| crystal | space group | system | theory | remark | ionization potential (IP) [eV] |
|---|---|---|---|---|---|
| Zn2Cd3S3Te2(100) slab | I-4m2 | thickness t = 8.4 Å | N12 | - | 4.98 |
| ordered GaTe0.25S0.75 | Cm | 2D form, thickness 1 layer | r2SCAN+D3(BJ) | doubtful | 5.41 |
| SrPo | Fm-3m | (001) surface, 10.1 Å film | PBEsol | - | 4.35 |
| Ba4SbTe2Br(100) slab | I4/mmm | thickness t = 13.8 Å | r2SCAN | - | 3.38 |
| platinum sulfide PtS2 | Pbca | 2D form, thickness 1 layer | LDA | - | 5.89 |
| cadmium zinc selenide CdZn2Se3 | P21/m | 2D form, 2-layer | r2SCAN+D4 | - | 6.16 |
| cesium magnesium bromide Cs2MgBr4 | I4/mmm | (100) facet, thickness t = 5.4 Å | HSE06 | - | 6.33 |
| rubidium lithium zinc oxide RbLiZnO2 | C2/m | (100) facet, thickness t = 14.3 Å | PBEsol | - | 2.93 |
| calcium cadmium iodide Ca2CdI6 | C2/m | 2D form, thickness 1 layer | LDA | - | 6.78 |
| ErH3O3 | P63/m | (0001) surface, 7.0 Å film | r2SCAN | not the ground state | 5.39 |
| silver palladium fluoride Ag2PdF4 | - | (010) thin film, ~9 Å thick, indexed on the ordered crystal's axes, outermost F replaced by H | HSE06 | - | 6.45 |
| Fr5HF4(001) slab | I4/m | thickness t = 12.3 Å | PBEsol | - | 3.22 |
| zinc tin oxide ZnSnO3 | Pnc2 | (010) facet, thickness t = 11.7 Å | HISS | - | 7.38 |
| sodium calcium cobalt hydride NaCaCoH6 | F-43m | (110) facet, thickness t = 7.3 Å | TASK | - | 4.57 |
| AgPS | Pnma | (100) surface, 5.9 Å film | r2SCAN+rVV10 | - | 4.70 |
| Rb3HCl2 | - | (11-20) thin film, thickness ≈ 9 Å, indexed as {110} in the underlying cubic cell, Cs substituted for the outermost Rb | PBEsol | - | 3.71 |